First-principles data

Compound, Case, Method, Remark, Result
all-amorphous HfO2-on-Al2O3 stack, Hf atom (bonded to 5 O at 1.95 to 2.26 Å; 2.1 Å from the defect's centre; 0.4 Å into the amorphous HfO2 from the interface) at an O vacancy (charge 0; 0.3 Å into the amorphous Al2O3 from the interface) in a stack, r²SCAN ΔSCF on HSE06 geometries, atoms' shifts narrowly missed their lab check; one small model of the interface; the frozen core made Hf's shifts 21% too large in test molecules, Hf 4f BE shift vs. the same atom without the defect -0.62 eV
TiN(001)/monoclinic HfO2(010)/TiN(001) capacitor with excess oxygen (3.7 atoms/nm²), Hf atom (bonded to 1 N at 1.99 Å and 5 O at 2.04 to 2.36 Å; bonded to the added N; 3.0 Å into the monoclinic HfO2(010) from the electrode's outer plane) at interstitial N (1.7 Å into the monoclinic HfO2(010) from the electrode's outer plane) in a stack, PBEsol ΔSCF on r²SCAN geometries, atoms' shifts narrowly missed their lab check; one small model of the interface; includes a wider rearrangement of the stack; the shift's zero is unsure by a few tenths of an eV; the frozen core made Hf's shifts 21% too large in test molecules, "BE(Hf 4f) − mean BE(Hf 4f in defect-free monoclinic HfO2(010), 3–5.5 Å from the metal) -0.81 eV; frozen-orbital (initial-state) contribution to the Hf 4f BE shift relative to the mean line of defect-free monoclinic HfO2(010) at 3–5.5 Å from the metal -0.54 eV; Hf 4f final-state shift relative to the mean line of defect-free monoclinic HfO2(010) between 3 and 5.5 Å from the metal -0.27 eV"